Li₂CrO₃ [P1̄] was studied in r²SCAN+U, where its E_form equals -2.2 eV/atom.